DFT results

Compound; Space group; System; Theory; Se–Hf nearest-neighbour bond length for charge 0 [angstrom]; Se off-site displacement, q = 0 [angstrom]
1T-HfS2; P-3m1; selenium replacing sulfur (Se(S)); HSE06 hybrid DFT; 2.65; 0.14